{"compound": "diamond-cubic germanium", "space_group": "Fd-3m", "system": "substitutional O, net spin 0 μB at charge 0 and 1 μB at charge -1", "method": "HSE06 hybrid DFT", "remark": "it has rearranged away from the named sites; such barriers missed their lab check, and real ones can be far lower", "nonradiative electron capture barrier in the Marcus approximation, charge state 0 before capture [eV]": 0.28, "Marcus barrier for hole capture in charge state -1 [eV]": 0.11}
{"compound": "gaseous InCp", "method": "ωB97M-V//PBE0-D3(BJ)", "ground-state spin multiplicity, M = 2S + 1": 1}
{"compound": "amorphous InGaZnO4 (a-InGaZnO4)", "system": "O atom (bonded to 1 In, 1 Ga and 2 Zn; 3.00 Å from the defect) at interstitial H (charge +1; as a hydroxyl; nearest metals Zn at 2.3 Å, Ga at 2.5 Å, Zn at 2.6 Å, Ga at 2.7 Å and Zn at 3.4 Å)", "method": "LAK on r²SCAN geometries", "remark": "such values missed their lab check; a learned potential made the glass", "oxygen-17 quadrupolar coupling C_Q [MHz]": 3.21}
{"compound": "β-gallium(III) oxide", "space_group": "C2/m", "system": "complex of a N-on-O substitution and a N-on-O substitution, charge -1, spin 1/2, on the O site with 3 Ga at a mean 1.87 Å and the O site with 3 Ga at a mean 1.87 Å, about C2h symmetry, nucleus: O with 3 Ga at 1.86 to 1.94 Å, 3.07 Å from the atom with the most spin, mean of 4 alike", "method": "r²SCAN on HSE06 geometries", "remark": "this charge is never the stable one", "¹⁷O quadrupolar coupling constant CQ [MHz]": 5.09, "∫(ρ↑ − ρ↓) dV over the atom's Voronoi cell [electrons]": 0.006}
{"compound": "Na3Pt4Ge4", "space_group": "I-43m", "system": "r2SCAN structure", "method": "DFT (PBEsol)", "ρ₀λ product (constant mean free path approximation) [×10⁻¹⁶ Ω m²]": 24.8}
{"compound": "the aqueous cleavage of the Si-N bond of Si(OSi(OH)3)(OH)2-NHSiH3 (a cluster model of nitride with silica on it) by water", "system": "3 further explicit waters, in pure water, associative path", "method": "PBE0-D3(BJ)/SMD//B3LYP-D4", "remark": "this method missed its lab check", "Gibbs free energy of association of the separated reactants into the reactant complex at 25 °C [kJ/mol]": -3.5, "ΔG‡(TS1) vs. separated reactants (Si–O formation, 25 °C) [kJ/mol]": 72.0, "ΔG for forming the first intermediate, an adduct, from the separate reactants at 25 °C [kJ/mol]": 64.3, "Gibbs free energy change from the separated reactants to the second intermediate, an adduct, at 25 °C [kJ/mol]": 18.0, "G_rel of the 3rd TS (Si-N bond-breaking step, T = 25 °C, zero at isolated reactants) [kJ/mol]": 22.8, "product-complex free energy at 25 °C, referenced to the free reactants [kJ/mol]": -30.3}
{"compound": "bare W(110)", "system": "reaction Hf(NMe2)4 → Hf(NMe2)3* + NMe2* (Hf(NMe2)4 = tetrakis(dimethylamido)hafnium) at a full inhibitor layer of pyrrole (bound by pyrrole → C4H4N* + ½ H2; 4.7 per nm²), less one molecule per cell,, 1.48 nm² cell", "method": "optB88-vdW//r²SCAN+rVV10", "remark": "not checked against measurements", "transition-state energy relative to the separated reactants [eV]": 0.75, "activation barrier relative to the adsorbed state [eV]": 2.07, "ΔETS, inhibited minus uninhibited surface, each at its best site [eV]": 3.71, "reaction energy with the products still adsorbed, referenced to the separated reactants [eV]": 0.17}
{"compound": "splitting of chemisorbed WCl3 into adsorbed WCl2 and a chlorine adatom on Si-terminated WSi2(112) with the tetragonal structure", "method": "harmonic transition-state theory on RPBE//rev-vdW-DF2", "decadic logarithm of the forward rate coefficient in s⁻¹ at 200 °C": 12.7, "decadic logarithm of the forward rate coefficient in s⁻¹ at 300 °C": 12.6, "decadic logarithm of the forward rate coefficient in s⁻¹ at 400 °C": 12.6, "log₁₀(k_−1/s⁻¹), reverse step, per site with θ = 1 for each reacting adsorbate, T = 300 °C": 7.2}
{"compound": "gas-phase dissociation SnCl3(acac) → SnCl3 + acac", "system": "acac: acetylacetonato", "method": "ωB97M-V//ωB97X-D3(BJ)", "remark": "not checked against measurements", "BDE at 0 K [eV]": 3.09}
{"compound": "CH3NCH2 adsorbed on Co/Si-terminated CoSi(100)", "method": "optB88-vdW//rev-vdW-DF2", "remark": "the same calculation in rev-vdW-DF2 missed its lab check on binding energies", "ΔG of adsorption at 200 °C and a pressure of 10 Pa, harmonic adsorbate model [eV]": -0.44, "ΔG of adsorption at 300 °C and a pressure of 10 Pa, harmonic adsorbate model [eV]": -0.16, "ΔG of adsorption at 400 °C and a pressure of 10 Pa, harmonic adsorbate model [eV]": 0.12}
{"compound": "c-boron nitride", "system": "N antisite on the B site, in its lowest form at each charge", "method": "DD-r²SCAN", "remark": "not checked against measurements", "lowest diagonal component of the elastic dipole tensor in its principal axes, for charge state +1 and a Fermi level at the valence band edge (positive if it swells the crystal) [eV]": -4.3, "middle eigenvalue of the elastic dipole tensor, charge state +1, EF at the valence band maximum (positive for lattice expansion) [eV]": -4.3, "P1 in the +1 charge state for EF = Ev (elastic dipole principal values ordered P1 ≥ P2 ≥ P3, positive for dilatation of the crystal) [eV]": 18.8}
{"compound": "single Ir adatom on suspended graphene with one C vacancy, biaxially stretched by 2%", "system": "at the transition state for passing through", "method": "r²SCAN+rVV10", "remark": "the saddle is unconfirmed", "vertical distance from the sheet midplane [Å]": 0.00, "Bader charge of Ir [e]": 0.39, "local magnetic moment on the Ir atom from Hirshfeld partitioning [μ_B]": 0.00, "total spin magnetic moment [μ_B]": 0, "d_min(Ir–C) [Å]": 1.77, "E_def of the sheet [eV]": 1.33}
{"compound": "amorphous SiO2 with 4.1 OH per nm²", "system": "reaction O-[C3H9Si]* + Hf(MeCp)2Me(OMe) → O-Hf(MeCp)2(OMe)* + [C3H9Si]Me (Hf(MeCp)2Me(OMe) = methoxo(methyl)bis(methylcyclopentadienyl)hafnium) at a full inhibitor layer of (dimethylamino)trimethylsilane (bound by SiMe3(NMe2) + H* → SiC3H9* + C2H7N; 2.8 per nm²), less one molecule per cell,, 1.45 nm² cell", "method": "r²SCAN+rVV10", "remark": "not checked against measurements; an unconfirmed saddle; one patch of a glass that a learned potential made; the slab has a lower form", "transition-state energy relative to the separated reactants [eV]": 1.36, "activation barrier relative to the adsorbed state [eV]": 2.35}
{"compound": "Ru (0001), bare", "system": "reaction EtOH → C2H5O* + H* (by C-H scission; EtOH = ethanol), 1.01 nm² cell, gas at 10 Pa", "method": "transition-state theory on rev-vdW-DF2//r²SCAN+rVV10", "remark": "this method missed its lab check on sticking probabilities; assumes that the H is carried off", "base-10 logarithm of the per-site net rate in s⁻¹ at 150 °C, assuming no competing reactions": 3.5, "base-10 logarithm of the per-site net rate in s⁻¹ at 250 °C, assuming no competing reactions": 2.8, "base-10 logarithm of the per-site net rate in s⁻¹ at 350 °C, assuming no competing reactions": 2.3, "base-10 logarithm of the per-site net rate in s⁻¹ at 450 °C, assuming no competing reactions": 2.0}
{"compound": "F-terminated amorphous Al2O3 (7.2 F nm⁻²)", "system": "reaction F* + MoOCl4 → MoOFCl4* (bound by one of its O in the place of that F), 1.11 nm² cell, gas at 10 Pa", "method": "transition-state theory on optB88-vdW//r²SCAN+rVV10", "remark": "r2SCAN+rVV10 missed its lab check on sticking probabilities; includes a rearrangement of the surface; one patch of a glass that a learned potential made; the product can fall back, so it assumes a further step that takes 1 s; the slab has a lower form; with estimated vibrations", "base-10 logarithm of the per-site net rate in s⁻¹ at 150 °C, assuming no competing reactions": -7.1, "base-10 logarithm of the per-site net rate in s⁻¹ at 250 °C, assuming no competing reactions": -7.8, "base-10 logarithm of the per-site net rate in s⁻¹ at 350 °C, assuming no competing reactions": -8.9, "base-10 logarithm of the per-site net rate in s⁻¹ at 450 °C, assuming no competing reactions": -9.7}
{"compound": "gaseous CH2⁺", "system": "cation of: methylene", "method": "ωB97M-V//ωB97X-D3(BJ)", "spin multiplicity of the lowest electronic state": 2}
{"compound": "indium-doped AlN, hexagonal BN-like polymorph with planarity enforced, 16.7% cation-site doping", "system": "clamped to the wurtzite phase's (0001) plane at -2% biaxial strain, one quasi-random Al40In8N48 cell", "method": "HSE06 on r²SCAN+rVV10 geometries", "remark": "not checked against measurements", "energy of the highest occupied state measured from the wurtzite film's, with the anions as the common reference [eV]": 0.71, "conduction-band edge referenced to that of the wurtzite film, with anion-site alignment [eV]": 0.28}
{"compound": "monoclinic (P21/c) ZrO2 with La on 6.25% and Ti on 3.12% of cation sites and compensating vacancies on 1.56% of O sites", "system": "stress-free, one quasi-random Zr29La2TiO63 cell", "method": "HSE06 hybrid DFT", "remark": "not checked against measurements", "computed Eg (counting any defect levels) [eV]": 4.5}
{"compound": "rutile germania", "system": "P at an interstitial site, in the lowest form on its migration path", "method": "HSE06 hybrid DFT", "remark": "not checked against measurements", "lowest diagonal component of the elastic dipole tensor in its principal axes, for charge state +3 and a Fermi level at the valence band edge (positive if it swells the crystal) [eV]": 30.1, "middle eigenvalue of the elastic dipole tensor, charge state +3, EF at the valence band maximum (positive for lattice expansion) [eV]": 31.3, "P1 in the +3 charge state for EF = Ev (elastic dipole principal values ordered P1 ≥ P2 ≥ P3, positive for dilatation of the crystal) [eV]": 35.8}
{"compound": "electron-induced heterolysis MoO(NH2) → MoO⁺ + NH2⁻ in the gas phase", "method": "PBE0-D3(BJ)//ωB97X-D3(BJ)", "remark": "not checked against measurements; a ground state's spin is unsure", "minimum energy thermochemically required for the reaction at 0 K [eV]": 11.00}
{"compound": "Co (0001), bare", "system": "reaction MoO2Cl2 → MoO2Cl* + Cl* at a full inhibitor layer of ethanol (bound by EtOH → C2H5O* + ½ H2; 5.4 per nm²), 1.47 nm² cell", "method": "r²SCAN+rVV10", "remark": "not checked against measurements; from a constrained structure, not a true saddle; the inhibitors move aside, over an unknown barrier; the top may be a constrained point on the way into the layer", "transition-state energy relative to the separated reactants [eV]": -0.66}
{"compound": "H at an interstitial site in amorphous In-Ga-Zn oxide (In:Ga:Zn = 1:1:2 at. ratio)", "system": "Fermi level at the conduction band minimum, against ½H2", "method": "DD-PBE0", "remark": "a learned potential made the glass; not checked against measurements; some of its traps are shallow in r2SCAN, and may ionise in a larger cell", "formation energy spread (1σ) over sites at charge -1 [eV]": 0.39}
{"compound": "wurtzite Al0.75Sc0.25N with 16.7% Ga on the cation sublattice", "system": "(0001) film at +1% biaxial strain, one quasi-random Al28Sc12Ga8N48 cell", "method": "DFT-LDA", "remark": "not checked against measurements", "√(C33^D/ρ) [km s⁻¹]": 8.44}
{"compound": "Si(110):H, one H on each top Si atom, after substituting Br for 9.6 H per nm²", "system": "removal of one surface atom as SiBr4(g), 1.25 nm² cell", "method": "rev-vdW-DF2//r²SCAN+rVV10", "remark": "not checked against measurements; a rebuilt layer, which a real surface needn't reach; an upper bound", "ΔE_rem (minimum over sites found, any ligands supplied by the surface) [eV]": 3.92}